First-principles data

When Ta2FePtSn2 in #122 is calculated with r²SCAN, the polaronic hole mass is 1.6 m_0.
When TlInS2 in #166 is calculated with r²SCAN, the polaronic hole mass is 0.61 m_0.
When YAG (Y3Al5O12) in Ia-3d is calculated with r²SCAN, the polaronic hole mass is 11 m_0.
We ran r²SCAN+rVV10 and r²SCAN on ZnIn3AsTe4 in P1 and found that its polaronic hole mass is 0.49 m_0.
When ZnBeGe2N4 in #82 is calculated with r²SCAN, the polaronic hole mass is 1.3 m_0.
We ran r²SCAN+rVV10 and r²SCAN on wurtz-kesterite Ag2CdSnS4 and found that its polaronic hole mass is 1.3 m_0.
We ran r²SCAN on β-Si3N4 in #176 and found that its polaronic hole mass is 1.6 m_0.
When In2S3 in #44 is calculated with r²SCAN+rVV10 and r²SCAN, the polaronic hole mass is 3.2 m_0.
We ran r²SCAN on Ca3Ir(CN)3 in #176 and found that its polaronic hole mass is 5.5 m_0.
When β-InSe is calculated with r²SCAN+rVV10 and r²SCAN, the polaronic hole mass is 0.31 m_0.